Calculated properties

MnCu₂SiTe₄ [No. 121]
functional: r2SCAN
total magnetic moment per atom: 0.00 μB/atom

ZnZr₄O₂ [No. 63]
functional: r2SCAN
total magnetic moment per atom: 0.00 μB/atom

Cu₂BaS₂ [No. 62]
functional: r2SCAN+rVV10
total magnetic moment per atom: 0.00 μB/atom

LaTa7O19 [P-6c2]
functional: r2SCAN
total magnetic moment per atom: 0.00 μB/atom

TiCrSbO₆ [No. 102]
functional: HSE06
total magnetic moment per atom: 0.00 μB/atom

Pt₄Ni [No. 87]
functional: r2SCAN
total magnetic moment per atom: 0.50 μB/atom

C40 Sn₂Hf
functional: r2SCAN
total magnetic moment per atom: 0.00 μB/atom

ThZn2 [P6/mmm]
functional: r2SCAN+rVV10
total magnetic moment per atom: 0.00 μB/atom

PdNi₄Hf [No. 216]
functional: r2SCAN
total magnetic moment per atom: 0.20 μB/atom

CdCu₆O₈ [No. 225]
functional: r2SCAN
remark: the magnetic order is undecided
total magnetic moment per atom: 0.12 μB/atom

SbO₂(CH₄N₂)(CH₅PO₃N₂)₃(OH) [No. 1]
functional: HSE06+D3
total magnetic moment per atom: 0.00 μB/atom

Cr3GeN [P-421m]
functional: r2SCAN
total magnetic moment per atom: 0.00 μB/atom

AgPbBiTe3 [Imm2]
functional: r2SCAN+rVV10
total magnetic moment per atom: 0.00 μB/atom

MoNb₅ [No. 123]
functional: r2SCAN
total magnetic moment per atom: 0.00 μB/atom

Sr2Ge [Pnma]
functional: vdW-DF-cx
total magnetic moment per atom: 0.00 μB/atom

Er2Ir2In [Immm]
functional: r2SCAN
remark: 4f moments left out
total magnetic moment per atom: 0.00 μB/atom

Ba₂MgAs₂O₈ [No. 14]
functional: r2SCAN
total magnetic moment per atom: 0.00 μB/atom

BiK₃Te₃ [No. 198]
functional: r2SCAN
total magnetic moment per atom: 0.00 μB/atom

Ba₁₆O₁₅S [No. 229]
functional: r2SCAN0
total magnetic moment per atom: 0.00 μB/atom

ScIn8Ga16Al7O48 [C2]
functional: r2SCANh
total magnetic moment per atom: 0.00 μB/atom

rutile SnO₂
functional: rev-vdW-DF2
total magnetic moment per atom: 0.00 μB/atom

rocksalt YS
functional: r2SCAN+rVV10
total magnetic moment per atom: 0.00 μB/atom

Sr2Fe2O5 [Fmmm]
functional: r2SCANh
total magnetic moment per atom: 0.00 μB/atom

Bi₁₆Al₃₁RhSb₁₆ [No. 5]
functional: r2SCAN+rVV10
total magnetic moment per atom: 0.00 μB/atom